Computed values

We ran r²SCAN on an O atom (bonded to 2 In and 1 Zn; 3.38 Å from the defect) at an O vacancy holding one H (charge +1; as H on metal; the missing O was bonded to 2 Ga and 1 Zn; nearest metals Zn at 2.0 Å, Ga at 2.5 Å, Ga at 3.3 Å, In at 3.6 Å and In at 3.7 Å) in low-density amorphous InGaZnO₄ (4.75 g/cm³) (remark: not checked against measurements; a learned potential made the glass; includes a lasting rearrangement of the glass; without the cell's charged background, about 0.2 eV higher per unit of positive charge; with the core hole its sign may differ) and found that its initial-state O 1s binding-energy shift (relative to its element's mean in the defect-free film) is 0.07 eV and its initial-state O 1s binding-energy shift (relative to the same atom without the defect) is -0.19 eV.